{"formula": "rutile GeO₂ (P42/mnm) doped with Nb on 6.25% of the Ge sites (2.2×10²¹ cm⁻³)", "case": "periodic array of neutral dopants, at the undoped r2SCAN lattice, no spin-orbit coupling", "xc": "LAK on r²SCAN geometries", "remark": "not checked against measurements", "niobium character of the conduction band edge [%]": 0.6, "CBM spin splitting (minority − majority) [eV]": 0.011}